| compound | symmetry | system | method | defect formation energy [eV] |
|---|---|---|---|---|
| thortveitite (Sc2Si2O7) | - | neutral oxygen vacancy, O-rich | r²SCAN | 5.6 |
| Ag2 Al3 Ca1 | P6/mmm | neutral calcium vacancy, Ca-rich | r²SCAN | 3.1 |
| Dy2 Ge4 Ta3 | P2_1/c | neutral tantalum vacancy, Ta-rich | r²SCAN | 2.2 |
| ilmenite-type CaSnO3 | - | neutral oxygen vacancy, O-rich | r²SCAN | 4.8 |
| ruarsite (RuAsS) | P2_1/c | neutral sulfur vacancy, S-rich | r²SCAN | 4.3 |
| PuNi3-type YNi3 | - | neutral yttrium vacancy, Y-rich | r²SCAN | 2.0 |
| F6 Mn4 O1 | P4_2/nmc | neutral manganese vacancy, Mn-rich | r²SCAN+U | 4.5 |
| Ag2HgSnTeSe3 | P1 | neutral Ag vacancy, Ag-rich | r²SCAN+rVV10 | 0.5 |